With HSE06-D3(BJ)//r2SCAN+rVV10 with a ωB97M-V cluster correction, we obtain for the etch step (*Si)3Si• + XeF2(g) → (*Si)3SiF + XeF(g) (the dangling bond taking F from XeF2) on Si(111) with one F on each top Si atom (cell area 1.15 nm²) (remark: not checked against measurements) an adsorption energy before reaction (negative if bound) of -0.17 eV, a reaction energy (from the separated reactants to the separated products) of -3.37 eV, a reaction energy (from the separated reactants to the adsorbed products, before desorption) of -3.49 eV and a desorption energy of the gaseous product of 0.12 eV.
Calculations on the reaction SiH3CH3(g) → SiH2CH3* + H* (dissociative adsorption) at the two atoms of one dimer (bare Ge and bare Ge) on H-terminated Ge(001)-(2×1) except at the reaction site (surface supercell of 2.56 nm²) with RPBE//r2SCAN+rVV10 (remark: not checked against measurements) yield an adsorption energy before reaction (negative if bound) of 0.17 eV and a reaction energy (from the separated reactants to the product) of -0.94 eV.
With RPBE//r2SCAN+rVV10, we obtain for the reaction H2O → OH* + H* (dissociative adsorption) on unterminated amorphous InGaZnO4 (simulation cell of area 1.16 nm²) (remark: not checked against measurements; one patch of a glass that a learned potential made) an adsorption energy before reaction (negative if bound) of -0.87 eV, a reaction energy (from the separated reactants to the product) of -0.89 eV and a reaction energy (from the separated reactants to the product, at the best site found) of -1.07 eV.
With r2SCAN+rVV10, we obtain for the reaction GeH4(g) + H* → GeH3* + H2(g) (exchange with a surface group; the molecule's Ge atom gives one of its own H atoms to the leaving group, and takes the surface's) at a surface Si atom on hydrogen-passivated silicon (001) 2×1 surface with one buried Ge atom just under the reaction site (surface supercell of 2.36 nm²) (remark: not checked against measurements) an adsorption energy before reaction (negative if bound) of -0.19 eV, a reaction energy (from the separated reactants to the separated products) of -0.30 eV, a reaction energy (from the separated reactants to the adsorbed products, before desorption) of -0.33 eV and a desorption energy of the gaseous product of 0.03 eV.
With RPBE//r2SCAN+rVV10, we obtain for the etch step (*O)Si(CH3)3 + HF(g) → (*O)SiF(CH3)2 + CH4(g) (HF replacing CH3) on tetragonal α-cristobalite SiO2(101) slab covered by 2.4 OSi(CH3)3 and 2.4 OH per nm² (cell area 1.63 nm²) (remark: not checked against measurements) an adsorption energy before reaction (negative if bound) of 0.01 eV, a reaction energy (from the separated reactants to the separated products) of -1.77 eV, a reaction energy (from the separated reactants to the separated products, at the best site found) of -2.22 eV and a reaction energy (from the separated reactants to the adsorbed products, before desorption) of -1.64 eV.
With HSE06-D3(BJ)//r2SCAN+rVV10, we obtain for the etch step *TiCl2 + HCl(g) → *TiCl2-Cl + H (on 1 O) (HCl splitting its H-Cl bond) on chlorinated (110) face of rutile-phase TiO2 carrying 2.6 terminally bound and 2.6 bridge-bonded chlorine atoms per nm² (site with one Ti having initial d(Ti–O) = 1.83, 1.84, 1.96, 2.01 Å and d(Ti–Cl) = 2.47, 2.50 Å, cell area 1.15 nm²) (remark: not checked against measurements; includes the strain of a crowded layer; sensitive to the slab's thickness) an adsorption energy before reaction (negative if bound) of -0.69 eV.
With r2SCAN+rVV10, we obtain for the reaction Al(CH3)3(g) + H* → Al(CH3)2* + CH4(g) (exchange with a surface group; the two bonds swap partners) at a surface Si atom on H-terminated 4H-SiC(0001) (surface supercell of 0.98 nm²) (remark: not checked against measurements) an adsorption energy before reaction (negative if bound) of -0.38 eV, a reaction energy (from the separated reactants to the separated products) of -0.28 eV, a reaction energy (from the separated reactants to the adsorbed products, before desorption) of -0.42 eV and a desorption energy of the gaseous product of 0.14 eV.
With ωB97M-V//r2SCAN+rVV10, we obtain for the reaction Hf(NMe2)4 → Hf(NMe2)3* + NMe2* (dissociative adsorption) on clean GaAs(110) (surface supercell of 1.35 nm²) (remark: not checked against measurements) an adsorption energy before reaction (negative if bound) of -2.22 eV, a reaction energy (from the separated reactants to the product) of -1.32 eV and a reaction energy (from the separated reactants to the product, at the best site found) of -1.80 eV.
With RPBE//r2SCAN+rVV10, we obtain for the reaction HfCl4 → HfCl3* + Cl* (dissociative adsorption) on clean Cu(111) (surface supercell of 0.88 nm²) (remark: not checked against measurements) an adsorption energy before reaction (negative if bound) of 0.86 eV, a reaction energy (from the separated reactants to the product) of 0.72 eV and a reaction energy (from the separated reactants to the product, at the best site found) of 0.67 eV.
Calculations on the etch step HBr(g) → Br (on 2 Mo) + H (on 1 N) (HBr splitting its H-Br bond, starting over Mo and N) on bare β-Mo2N(001) (1.44 nm² cell) with r2SCAN+rVV10 (remark: not checked against measurements; r2SCAN+rVV10's magnetism here may be an artefact; the surface is metastable, as it has a lower form) yield an adsorption energy before reaction (negative if bound) of -0.52 eV and a reaction energy (from the separated reactants to the product) of -2.03 eV.
Calculations on the reaction SiMe3Cl → SiMe3* + Cl* (dissociative adsorption) on clean (0001) facet of α-phase Al2O3 (surface supercell of 1.37 nm²) with RPBE//r2SCAN+rVV10 (remark: not checked against measurements) yield an adsorption energy before reaction (negative if bound) of -0.22 eV, a reaction energy (from the separated reactants to the product) of -0.22 eV and a reaction energy (from the separated reactants to the product, at the best site found) of -0.58 eV.
With r2SCAN+rVV10, we obtain for the etch step O2(g) → 2 O (each on 3 Ru) (O2 breaking its O-O bond) on clean Ru(0001) (cell area 1.01 nm²) (remark: not checked against measurements) an adsorption energy before reaction (negative if bound) of -2.28 eV and a reaction energy (from the separated reactants to the product) of -5.82 eV.
Calculations on the reaction H2(g) + Cl* → H* + HCl(g) (exchange with a surface group; the molecule's H atom bonds to the surface group's Cl atom, and the rest of the molecule stays on the surface) at a surface Ga atom on otherwise clean GaN(11-20) (a neighbouring N bears H, 1.14 nm² cell) with rev-vdW-DF2//r2SCAN+rVV10 (remark: not checked against measurements) yield an adsorption energy before reaction (negative if bound) of -0.12 eV, a reaction energy (from the separated reactants to the separated products) of 1.10 eV, a reaction energy (from the separated reactants to the adsorbed products, before desorption) of 0.47 eV and a desorption energy of the gaseous product of 0.62 eV.
Calculations on the reaction SiMe2(NMe2)2 → SiMe2(NMe2)* + NMe2* (dissociative adsorption) on clean TiN(100) (surface supercell of 1.16 nm²) with r2SCAN+rVV10 (remark: not checked against measurements; its electronic state is in doubt) yield an adsorption energy before reaction (negative if bound) of -1.43 eV.